CH3 on Al/Sc-terminated Al3Sc(111) at a CH3 precoverage of 8.6 per nm², slab cell with a surface area of 1.16 nm²
functional: rev-vdW-DF2
remark: this method missed its lab check on clean surfaces
adsorbate binding energy (negative = attractive): -1.45 eV
adsorption energy penalty vs. the clean surface (positive = weaker binding): 0.73 eV

H2 adsorbed on (112)-oriented, Si-terminated tetragonal WSi2 after prior adsorption of 9.6 N atoms/nm², slab cell with a surface area of 1.24 nm²
functional: rev-vdW-DF2
remark: this method missed its lab check on clean surfaces; the surface itself rearranges; the layer rearranges into a lower form than its reference; may include a further rebuilding of the surface
adsorbate binding energy (negative = attractive): -0.10 eV
adsorption energy penalty vs. the clean surface (positive = weaker binding): -0.04 eV

MoO2Br2 adsorbed on Al-precovered Mo(321) with 5.4 Al atoms per nm², slab cell with a surface area of 1.11 nm²
functional: r²SCAN+rVV10//rev-vdW-DF2
remark: the same calculation in rev-vdW-DF2 missed its lab check on clean surfaces; it may split as it lands
adsorbate binding energy (negative = attractive): -5.85 eV

CO2 adsorbed on fluorinated rutile SnO2(110), with 4.7 terminal F and 4.7 bridging F per nm², coverage 0.78 per nm², intact
functional: r²SCAN+rVV10 in VASP
remark: not checked against measurements; depends on the slab's thickness
electronic adsorption energy ΔE_ads, exothermic negative: -0.34 eV

CH3CH2OH adsorbed on Ru(0001) already carrying 4.9 C2H5 adsorbates per square nanometre, slab cell with a surface area of 1.02 nm²
functional: RPBE//rev-vdW-DF2
remark: the same calculation in rev-vdW-DF2 missed its lab check on clean surfaces; the layer has a lower arrangement that the search missed; the search may have missed a lower arrangement of the layer
adsorbate binding energy (negative = attractive): 0.44 eV
adsorption energy penalty vs. the clean surface (positive = weaker binding): 0.47 eV

Si2H6* on Ir(111) bearing 2.5 pre-adsorbed N,N′-dimethylacetamidinate (Me-amd) ligands per nm², 1.61 nm² cell, Me-amd: N,N'-dimethylacetamidinate
functional: r²SCAN+rVV10//rev-vdW-DF2
remark: the same calculation in rev-vdW-DF2 missed its lab check on clean surfaces; it may split as it lands
adsorbate binding energy (negative = attractive): -0.48 eV

CH3NH2 adsorbed on Al/Cu-terminated θ-CuAl2(101)
functional: RPBE//rev-vdW-DF2
remark: the same calculation in rev-vdW-DF2 missed its lab check
adsorbate binding energy (negative = attractive): -0.56 eV
ΔEf (vs. CH4(g), NH3(g), H2(g)): 0.60 eV

CH3C(CH2)CH3 on the mixed hafnium/nitrogen-terminated HfN (100) surface
functional: rev-vdW-DF2
remark: this method missed its lab check
adsorbate binding energy (negative = attractive): -0.90 eV
ΔE_form (ref. CH4(g) and H2(g)): 2.39 eV

MoF6 on GaN(0001) terminated by a 3:1 mix of OH and H2O on the top Ga atoms, 0.95 intact molecules per nm²
functional: ωB97M-V//r²SCAN+rVV10
remark: not checked against measurements; partly dissociated, with a bond stretched by over 18%; the slab has an unscreened polarization field; the surface is metastable, as it has a lower form; at best metastable, as a reacted form is lower in r2SCAN+rVV10; a bond of the surface opens
electronic adsorption energy ΔE_ads, exothermic negative: -1.32 eV

SiH2(NEt2)2 adsorbed on bare TiN(111), ending in Ti, 0.68 intact molecules per nm²
functional: r²SCAN+rVV10
remark: this method missed its lab check; the slab's magnetism is unchecked; the slab's magnetism is probably much exaggerated; at best metastable, as a reacted form is lower in r2SCAN+rVV10
electronic adsorption energy ΔE_ads, exothermic negative: -3.51 eV

single Cl atom on CoSi(100) (Co/Si termination) with 3.4 preadsorbed CO per nm², slab cell with a surface area of 1.17 nm²
functional: optB88-vdW//rev-vdW-DF2
remark: the same calculation in rev-vdW-DF2 missed its lab check on clean surfaces
adsorbate binding energy (negative = attractive): -3.50 eV
adsorption energy penalty vs. the clean surface (positive = weaker binding): -0.09 eV

MeSH adsorbed on bare monoclinic HfO2(-111), 0.76 intact molecules per nm²
functional: r²SCAN+rVV10
remark: not checked against measurements; at best metastable, as a reacted form is lower in r2SCAN+rVV10
electronic adsorption energy ΔE_ads, exothermic negative: -1.12 eV

RhF6 on Al/Rh-terminated RhAl(110) with 5.9 preadsorbed CH3 per nm², slab cell with a surface area of 1.01 nm²
functional: rev-vdW-DF2
remark: this method missed its lab check on clean surfaces; a pose with a barely broken bond is lower; an adsorbed state may be short-lived; it may split as it lands
adsorbate binding energy (negative = attractive): -6.81 eV

N2H4* on β-Ga2O3(010) fluorinated with 2.9 on-top and 8.7 bridging F per nm², 0.73 intact molecules per nm²
functional: ωB97M-V//r²SCAN+rVV10
remark: not checked against measurements; the surface is metastable, as it has a lower form; a bond of the surface opens
electronic adsorption energy ΔE_ads, exothermic negative: -2.20 eV

Al(N(CH3)2)(C2H5)2 adsorbed on Al-terminated D023-ZrAl3(110)
functional: rev-vdW-DF2
remark: this method missed its lab check; some starts fell apart, so it may be short-lived
adsorbate binding energy (negative = attractive): -2.13 eV
energy of formation from Al(s), CH4(g), NH3(g) and H2(g): 2.34 eV

SiHMe3 adsorbed on bare Cu2O(111), 0.81 intact molecules per nm²
functional: rev-vdW-DF2//r²SCAN+rVV10
remark: not checked against measurements; at best metastable, as a reacted form is lower in r2SCAN+rVV10
electronic adsorption energy ΔE_ads, exothermic negative: -0.98 eV

MgCp2 adsorbed on bare cubic TaN(100), distorted, 0.65 intact molecules per nm²
functional: vdW-DF2
remark: the same calculation in r2SCAN+rVV10 missed its lab check; partly dissociated, with a bond stretched by over 18%; the thin slab distorts; the surface is metastable, as it has a lower form
electronic adsorption energy ΔE_ads, exothermic negative: -0.73 eV

SiH3Cl adsorbed on Ni/Si-terminated NiSi(111) precovered with 0.6 iPr-dad per nm², 1.54 nm² cell, iPr-dad: 1,4-diisopropyl-1,4-diazabutadiene
functional: rev-vdW-DF2
remark: this method missed its lab check on clean surfaces; an adsorbed state may be short-lived
adsorbate binding energy (negative = attractive): -0.38 eV

H2/RhSi(011) (MnP-type, b < a < c setting, Si-terminated) with 18.9 F/nm² preadsorbed, slab cell with a surface area of 1.58 nm²
functional: r²SCAN+rVV10//rev-vdW-DF2
remark: the same calculation in rev-vdW-DF2 missed its lab check on clean surfaces; the surface itself rearranges; the layer rearranges into a lower form than its reference; an adsorbed state may be short-lived; the layer has a lower arrangement that the search missed; may include a further rebuilding of the surface
adsorbate binding energy (negative = attractive): -0.06 eV
adsorption energy penalty vs. the clean surface (positive = weaker binding): 0.00 eV

C2H6 adsorbed on bare Ta(110), coverage 0.81 per nm², intact
functional: vdW-DF2
remark: the same calculation in r2SCAN+rVV10 missed its lab check
electronic adsorption energy ΔE_ads, exothermic negative: -0.18 eV

SiH2I2/hydroxylated wz-ZnO(0001) with a bridging OH coverage of 5.6 nm⁻², 0.92 intact molecules per nm²
functional: r²SCAN+rVV10
remark: not checked against measurements; the slab has an unscreened polarization field; at best metastable, as a reacted form is lower in r2SCAN+rVV10; a bond of the surface opens
electronic adsorption energy ΔE_ads, exothermic negative: -1.76 eV

CH3CH2I adsorbed on F-precovered Rh(111) with 9.9 F atoms per nm², slab cell with a surface area of 1.01 nm²
functional: RPBE//rev-vdW-DF2
remark: the same calculation in rev-vdW-DF2 missed its lab check on clean surfaces
adsorbate binding energy (negative = attractive): -0.53 eV
adsorption energy penalty vs. the clean surface (positive = weaker binding): -0.21 eV

atomic Cl adsorbed on Si-terminated CoSi2(111) precovered with 0.7 iPr-dad per nm², 1.49 nm² cell, iPr-dad: 1,4-diisopropyl-1,4-diazabutadiene
functional: RPBE//rev-vdW-DF2
remark: the same calculation in rev-vdW-DF2 missed its lab check on clean surfaces
adsorbate binding energy (negative = attractive): -2.87 eV

pyridine adsorbed on Ge(111), with one H on each top Ge atom, coverage 0.80 per nm², intact
functional: RPBE-D3//r²SCAN+rVV10
remark: not checked against measurements
electronic adsorption energy ΔE_ads, exothermic negative: -0.31 eV

CH3CH(CH3)NC(CH3)NC(CH3)CH3 adsorbed on the (100) facet of NiAl with Al as the terminating layer
functional: RPBE//rev-vdW-DF2
remark: the same calculation in rev-vdW-DF2 missed its lab check
adsorbate binding energy (negative = attractive): -1.77 eV
ΔEf (vs. CH4(g), NH3(g), H2(g)): 7.54 eV

GaMe3 adsorbed on bare Nb(110), coverage 0.81 per nm², intact
functional: vdW-DF2
remark: the same calculation in r2SCAN+rVV10 missed its lab check; at best metastable, as a reacted form is lower in r2SCAN+rVV10
electronic adsorption energy ΔE_ads, exothermic negative: -0.89 eV

adsorbed Si2H6 on the Si-terminated tetragonal-phase MoSi2(112) slab with a preadsorbed C6H6 coverage of 1.8 nm⁻², slab cell with a surface area of 1.65 nm²
functional: RPBE//rev-vdW-DF2
remark: the same calculation in rev-vdW-DF2 missed its lab check on clean surfaces
adsorbate binding energy (negative = attractive): 0.28 eV

SiH2Cl2 adsorbed on AlN(10-10) with one NH2 on each top Al and one H on each top N, 1.08 intact molecules per nm²
functional: ωB97M-V//r²SCAN+rVV10
remark: not checked against measurements; partly dissociated, with a bond stretched by over 18%
electronic adsorption energy ΔE_ads, exothermic negative: -1.01 eV

SiHCl3 adsorbed on the F-precovered Si-terminated C54-TiSi2(111) surface (13.2 F/nm²), slab cell with a surface area of 1.36 nm²
functional: optB88-vdW//rev-vdW-DF2
remark: the same calculation in rev-vdW-DF2 missed its lab check on clean surfaces; the surface itself rearranges; the layer rearranges into a lower form than its reference; the search may have missed a lower arrangement of the layer; may include a further rebuilding of the surface; the layer is metastable
adsorbate binding energy (negative = attractive): -0.55 eV

GaMe3 adsorbed on fluorinated hexagonal La2O3(0001), with 15.0 F per nm², 0.83 intact molecules per nm²
functional: ωB97M-V//r²SCAN+rVV10
remark: not checked against measurements; one of several forms of this termination; the surface is metastable, as it has a lower form
electronic adsorption energy ΔE_ads, exothermic negative: -1.01 eV

acetylacetone (enol) adsorbed on Si(100)-(2×1), with one Br on each dimer atom, 0.85 intact molecules per nm²
functional: ωB97M-V//r²SCAN+rVV10
remark: not checked against measurements
electronic adsorption energy ΔE_ads, exothermic negative: -0.50 eV

atomic Cl adsorbed on Si-terminated PtSi(011) (axes b < a < c) precovered with 7.6 Pt per nm², 1.58 nm² cell
functional: r²SCAN+rVV10//rev-vdW-DF2
remark: the same calculation in rev-vdW-DF2 missed its lab check on clean surfaces; the surface itself rearranges; the layer has a lower arrangement that the search missed
adsorbate binding energy (negative = attractive): -3.56 eV
adsorption energy penalty vs. the clean surface (positive = weaker binding): 0.44 eV